DFT results

| compound | symmetry | system | functional | result |
|---|---|---|---|---|
| cubic BaSrCrSnO₆ | F4̄3m | biaxially strained by +1.5% in the (001) plane | DFT-r2SCAN | density of states within about 0.2 eV of the Fermi level 0.429 states/eV per atom; spin polarisation near the Fermi level 100 %; largest spin moment on one atom 2.108 μB; energy relative to the unstrained cell 4.112 meV/atom; mean in-plane stress, positive in tension 3.977 GPa |
| GeBi2Te4 | R-3m | +2% biaxial strain in the (10-10) plane, other dimensions held | TASK | electron effective mass 0.17 m_e |
| rhombohedral Pb₂GeCl₆ | R3̄m | - | rVV10 | formation energy -1.20 eV/atom |
| Ag5F4I | I4/m | +0.75% biaxial strain in the (001) plane | DFT-HSE06 | theoretical smallest direct gap 2.225 eV; energy relative to the unstrained cell 0.513 meV/atom; mean in-plane stress, positive in tension 0.733 GPa |
| half-Heusler VCoSb | - | parallel (FM) spin order | DFT (LDA) | largest spin moment on one atom 0.878 μB |
| cubic ordered KTa₀.₅Nb₀.₅O₃ | Fm3̄m | - | DFT-HSE06 | theoretical smallest direct gap 3.126 eV |
| tetragonal BaMn₂PSb | I4mm | antiferromagnetic order between adjacent (001) planes | DFT-PBEsol | lattice constant a 3.872 Å; lattice constant c 13.64 Å; density 6.494 g/cm³; mean distance to the nearest neighbour 2.518 Å |
| trigonal Sc₃As₂Se | P3̄m1 | lattice fixed to that of Sc₃As₂S | DFT-PBEsol | bulk modulus 109 GPa |